DFT results

* Sn2SiGeO8 (Pmmm), under biaxial strain of -0.5% in the (001) plane: rigid-ion Morse (force field) average volume per atom 10.3 Å³/atom
* Hf2TiN3 (C2/m): PBEsol average volume per atom 10.7 Å³/atom